{"compound": "Ti2IrCo2Al", "space_group": "Amm2", "method": "PBEsol", "density of states N(E) averaged over approximately E_F ± 0.2 eV [states/eV per atom]": 0.747}